tetragonal CsAuBr₃ perovskite (#139) by r2SCAN+rVV10 shifted to the HSE06 gap → real refractive index (589 nm) 1.55